Simulation summary

- V<sub>3</sub>N (space group P6<sub>3</sub>22): HSE minimum optical phonon frequency ω<sub>min</sub> at the Γ point (imaginary modes negative) -123.6 cm-1
- rutile titanium dioxide (space group P4<sub>2</sub>/mnm): CHGNet 0.3.0 (machine-learned potential) minimum optical phonon frequency ω<sub>min</sub> at the Γ point (imaginary modes negative) -110.4 cm-1